{"formula": "tetragonal rutile tin dioxide", "case": "antimony on the tin site complexed with aluminum on the tin site (Sb_Sn–Al_Sn), charge +1, spin 1/2, about C1 symmetry, nucleus: Sn with 6 O at 2.06 to 2.10 Å, 4.85 Å from the atom with the most spin", "xc": "PBEsol on HSE06 geometries", "remark": "the isotropic part lacks core polarization", "a_iso(¹¹⁹Sn) [MHz]": 20.9, "¹¹⁹Sn dipolar hyperfine coupling T (A∥ = a_iso + 2T) [MHz]": -0.40}